Cl6 Ga1 Tl5 (#12) by r2SCAN+rVV10 => E_above_hull 85 meV atom⁻¹, cohesive energy 2.98 eV/atom, mass per unit volume 5.78 g/cm³, SOC-corrected formation energy -1.021 eV/atom
Ir2 Sn1 Y6 (#71) by r2SCAN => imaginary part of the interband dielectric function at 3 eV 12, imaginary part of the interband dielectric function at 5 eV 7.2
Au2 Pd3 Zr2 (#12) by r2SCAN => CIELAB lightness 76, CIELAB a* (+ red, − green) 1, b* -1, metric chroma C*ab 1
Ba3 Ga2 Sr2 (#12) by r2SCAN => shortest Sr–Ga bond length 3.28 angstrom, shortest Ba–Ga bond length 3.49 angstrom
Eu1 Ge2 I6 (#12) by r2SCAN+rVV10 => intralayer hole effective mass 8.8 m₀, mdh* 8.5 m₀, Nv at 300 K 6.2e+20 per cm³, spacing between the uppermost valence band and the next one of like spin 0.00 eV, energy separation between the spin-up and spin-down valence-band maxima 2.09 eV
Cl4 K1 Rb1 Sn1 (#107) by r2SCAN+rVV10 => magnitude of e²qQ/h at the K site 2.02 MHz, highest ν_NQR(K) 1.01 MHz, EFG Vzz (Sn) -1.51 ×10²¹ V/m², Sn quadrupolar asymmetry parameter ηQ 0.00
Cl6 Mn1 Ni1 Rb2 (#166) by r2SCAN+U+rVV10 => electron density-of-states effective mass 3.1 m₀, conduction-band effective DOS at 300 K 1.3e+20 per cm³, gap to the next-higher conduction band in the same spin channel 0.26 eV, opposite-spin CB edge relative to the overall CB minimum 2.05 eV, hole effective mass 2.9 m₀, mdh* 5.0 m₀
Au4 La1 Mg1 Sc2 (#166) by r2SCAN => magnitude of e²qQ/h at the Sc site 22.9 MHz, highest ν_NQR(Sc) 4.92 MHz, EFG Vzz (Mg) -0.28 ×10²¹ V/m², Mg quadrupolar asymmetry parameter ηQ 0.00, magnitude of e²qQ/h at the Mg site 1.34 MHz, highest ν_NQR(Mg) 0.403 MHz